- PtNi$_{2}$Sc$_{4}$ (R$\bar{3}$m): DFT-r2SCAN Re ε$_{r}$ at 633 nm wavelength -0.48, imaginary permittivity ε″ at 633 nm 12
- Y2Cu7Zn3 (P2/m): DFT-r2SCAN Re ε$_{r}$ at 633 nm wavelength -14, imaginary permittivity ε″ at 633 nm 8.1
- Au$_{3}$AgY (P2$_{1}$/m): DFT-r2SCAN Re ε$_{r}$ at 633 nm wavelength -6.4, imaginary permittivity ε″ at 633 nm 14
- SnIn$_{3}$ (I4/mmm): DFT-r2SCAN Re ε$_{r}$ at 633 nm wavelength -42, imaginary permittivity ε″ at 633 nm 21
- MoRh$_{2}$O$_{6}$ (P4$_{2}$/mnm): DFT-r2SCAN Re ε$_{r}$ at 633 nm wavelength 3.2, imaginary permittivity ε″ at 633 nm 18
- Pt$_{2}$B (P2$_{1}$/c): DFT-r2SCAN Re ε$_{r}$ at 633 nm wavelength -5.9, imaginary permittivity ε″ at 633 nm 19
- Y3Rh4Si4 (Immm): DFT-r2SCAN Re ε$_{r}$ at 633 nm wavelength -5.8, imaginary permittivity ε″ at 633 nm 14
- Ga$_{2}$Mg$_{2}$La (I4/mmm): DFT-r2SCAN Re ε$_{r}$ at 633 nm wavelength -3.3, imaginary permittivity ε″ at 633 nm 20
- Y4N3S (P63/mmc): DFT-r2SCAN Re ε$_{r}$ at 633 nm wavelength 1.3, imaginary permittivity ε″ at 633 nm 0.83
- La2Pd3AuGe4 (P-4m2): DFT-r2SCAN Re ε$_{r}$ at 633 nm wavelength -1.1, imaginary permittivity ε″ at 633 nm 12
- In$_{3}$Au$_{3}$Cu$_{2}$Pd (P$\bar{6}$2m): DFT-r2SCAN Re ε$_{r}$ at 633 nm wavelength -15, imaginary permittivity ε″ at 633 nm 11
- LaBa (P4/nmm): DFT-r2SCAN Re ε$_{r}$ at 633 nm wavelength -7.2, imaginary permittivity ε″ at 633 nm 14
- Zn$_{8}$Au$_{3}$Pt (Fmmm): DFT-r2SCAN Re ε$_{r}$ at 633 nm wavelength -18, imaginary permittivity ε″ at 633 nm 12
- Pt$_{4}$ScYSi$_{2}$ (Amm2): DFT-r2SCAN Re ε$_{r}$ at 633 nm wavelength 13, imaginary permittivity ε″ at 633 nm 19
- Bi$_{2}$ZnCa (P4/nmm): r2SCAN+rVV10 Re ε$_{r}$ at 633 nm wavelength 12, imaginary permittivity ε″ at 633 nm 13
- Ir$_{7}$Lu$_{4}$Ge$_{6}$ (Im$\bar{3}$m): DFT-r2SCAN Re ε$_{r}$ at 633 nm wavelength 20, imaginary permittivity ε″ at 633 nm 16
- Ga$_{2}$HfSc (P4/mmm): DFT-r2SCAN Re ε$_{r}$ at 633 nm wavelength 5.3, imaginary permittivity ε″ at 633 nm 18
- SnAuYCa (F$\bar{4}$3m): DFT-r2SCAN Re ε$_{r}$ at 633 nm wavelength 2.4, imaginary permittivity ε″ at 633 nm 18
- Sr2FeZrO6 (Fm-3m): r2SCAN+U Re ε$_{r}$ at 633 nm wavelength 2.3, imaginary permittivity ε″ at 633 nm 1.3
- Au$_{2}$Sc$_{2}$Y (P4/mbm): DFT-r2SCAN Re ε$_{r}$ at 633 nm wavelength -7.3, imaginary permittivity ε″ at 633 nm 14
- Ir$_{2}$Rh$_{2}$CoCa$_{2}$B$_{4}$ (Fmmm): DFT-r2SCAN Re ε$_{r}$ at 633 nm wavelength 3.4, imaginary permittivity ε″ at 633 nm 22
- Y2Pd5Au (Pbam): DFT-r2SCAN Re ε$_{r}$ at 633 nm wavelength 16, imaginary permittivity ε″ at 633 nm 27
- AlIr$_{5}$Mg$_{2}$Si$_{2}$ (P4/mbm): DFT-r2SCAN Re ε$_{r}$ at 633 nm wavelength -0.58, imaginary permittivity ε″ at 633 nm 13
- Sc3Cu2Zn (P-3m1): DFT-r2SCAN Re ε$_{r}$ at 633 nm wavelength -0.84, imaginary permittivity ε″ at 633 nm 9.3
- Pt$_{3}$PdSc$_{4}$ (P4/mmm): DFT-r2SCAN Re ε$_{r}$ at 633 nm wavelength -5.6, imaginary permittivity ε″ at 633 nm 6.4
- Al$_{2}$IrFe (Fm$\bar{3}$m): DFT-r2SCAN Re ε$_{r}$ at 633 nm wavelength -1.4, imaginary permittivity ε″ at 633 nm 17
- Sc8Ni2Rh (C2/m): DFT-r2SCAN Re ε$_{r}$ at 633 nm wavelength 2.0, imaginary permittivity ε″ at 633 nm 16
- L12 IrMn$_{3}$ (Pm$\bar{3}$m): DFT-r2SCAN Re ε$_{r}$ at 633 nm wavelength 4.3, imaginary permittivity ε″ at 633 nm 33
- Mg$_{23}$La$_{6}$Te (Fm$\bar{3}$m): DFT-r2SCAN Re ε$_{r}$ at 633 nm wavelength -12, imaginary permittivity ε″ at 633 nm 20
- Ti3Ga2Al (Cmmm): DFT-r2SCAN Re ε$_{r}$ at 633 nm wavelength 2.1, imaginary permittivity ε″ at 633 nm 17
- AlAu$_{6}$Zr$_{2}$ (C2/m): DFT-r2SCAN Re ε$_{r}$ at 633 nm wavelength 4.8, imaginary permittivity ε″ at 633 nm 21
- CaPd3Ge (P4mm): DFT-r2SCAN Re ε$_{r}$ at 633 nm wavelength -5.7, imaginary permittivity ε″ at 633 nm 21